Simulation summary

At the transition-state theory on HSE06-D3(BJ)//r2SCAN+rVV10 with a CCSD(T) cluster correction level, the reaction O-H* + SiH3Cl → O-SiH3* + HCl (first ligand exchange) on (101) face of α-cristobalite (SiO$_2$) bearing 4.9 single silanols (≡Si–OH) per square nanometre (in-plane supercell area of 1.63 nm²) (remark: r2SCAN+rVV10 missed its lab check on barriers) shows a log10(k$_f$/s⁻¹) at 300 °C starting from the adsorbed pre-reaction complex of 3.9 and a log10(k$_f$/s⁻¹) at 400 °C starting from the adsorbed pre-reaction complex of 5.0.
According to transition-state theory on rev-vdW-DF2//r2SCAN+rVV10, the reaction Si-H* + BEt3 → Si-BEt2* + C2H6 (ligand exchange on a hydrogen-ended surface) on Si(100)-(2×1), with one H on each dimer atom (1.18 nm² cell) (remark: not checked against measurements) has a log10(k$_f$/s⁻¹) at 100 °C starting from the adsorbed pre-reaction complex of 0.4, a log10(k$_f$/s⁻¹) at 200 °C starting from the adsorbed pre-reaction complex of 2.9, a log10(k$_f$/s⁻¹) at 300 °C starting from the adsorbed pre-reaction complex of 4.5 and a log10(k$_f$/s⁻¹) at 400 °C starting from the adsorbed pre-reaction complex of 5.7.